Calculated properties

Calculations on Hf3Cr2In3 [Immm] (spin polarization neglected) with GGA-PBEsol yield a density of states N(E) averaged over approximately EF ± 0.4 eV of 1.116 states/eV per atom and a total energy with respect to the ferromagnetically initialized calculation of 72.69 meV per Cr atom. Calculations on Co4Si [I4/m] (spins alternating (001) planes) with PBEsol+SOC yield a density of states N(E) averaged over approximately EF ± 0.4 eV of 1.561 states/eV per atom and a largest atomic spin magnetic moment of 0.000 μ_B. Calculations on MgCdSc3Ag [I4/mmm] ((110) biaxial strain, ε∥ = +2%, ε⊥ = 0) with TM yield a density of states N(E) averaged over approximately EF ± 0.4 eV of 1.004 states/eV per atom. Calculations on La3TiSb5 [P63/mcm] with r²SCAN (remark: doubtful: the k-mesh, or the interpolation on it, may be too coarse) yield a density of states N(E) averaged over approximately EF ± 0.4 eV of 0.368 states/eV per atom. Calculations on Mn2Rh5Cu [I4/mmm] (external pressure of 8 GPa) with GGA-PBEsol (remark: not the ground state) yield a density of states N(E) averaged over approximately EF ± 0.4 eV of 1.207 states/eV per atom and a largest atomic spin magnetic moment of 2.812 μ_B. With GGA-PBEsol, we obtain for ScCo2C [P6_222] (external pressure of 5 GPa) a density of states N(E) averaged over approximately EF ± 0.4 eV of 0.843 states/eV per atom. With GGA-PBEsol, we obtain for Zr2MnRh [P4/mmm] (P4/mmm site ordering, fraction of unlike pairs = 67%) a density of states N(E) averaged over approximately EF ± 0.4 eV of 0.721 states/eV per atom and a total energy with respect to the P4/mmm configuration with 33% unlike-atom pairs of 48.88 meV per atom. With WC, we obtain for Pd2AuTe6 [P-31c] a density of states N(E) averaged over approximately EF ± 0.4 eV of 0.526 states/eV per atom.